Computed values

the reaction Ti(CH3CH(CH3)O)(NH)* → Ti(CH3CH(CH3)OH)N* on N/Ti-terminated TiN(100) was studied in rev-vdW-DF2, where its transition-state N–H bond length for the bond being broken equals 1.41 angstrom, its O-H bond length in the transition state (forming bond) equals 1.19 angstrom, its TS imaginary mode frequency with a frozen slab (absolute value) equals 1247 cm^-1, its net charge on the adsorbate at the saddle point (Bader partitioning) equals -0.13 e and its ZPE correction to Ea,fwd equals -0.08 eV.

Within rev-vdW-DF2, the reaction Mo((CH3)3CNH)((CH3)3CN)(NH2)* → Mo((CH3)3CNH)((CH3)3CN)(NH)* + H* on Mo/N-terminated β-Mo2N(001) is found to have a transition-state N–H bond length for the bond being broken of 1.41 angstrom, a TS imaginary mode frequency with a frozen slab (absolute value) of 1295 cm^-1, a net charge on the adsorbate at the saddle point (Bader partitioning) of -0.93 e and a ZPE correction to Ea,fwd of -0.25 eV.

Within rev-vdW-DF2, the reaction step Ta(NH3)Br2(ad) → Ta(HBr)(NH2)Br(ad) over ε-TaN(10-11) with nitrogen termination (remark: a lower path, on which other bonds change too, may exist; the barrier may be too low, as DFT didn't follow the whole path) is found to have a transition-state N–H bond length for the bond being broken of 2.34 angstrom, a Br-H bond length in the transition state (forming bond) of 1.45 angstrom, a TS imaginary mode frequency with a frozen slab (absolute value) of 269 cm^-1, a net charge on the adsorbate at the saddle point (Bader partitioning) of -0.11 e and a ZPE correction to Ea,fwd of -0.16 eV.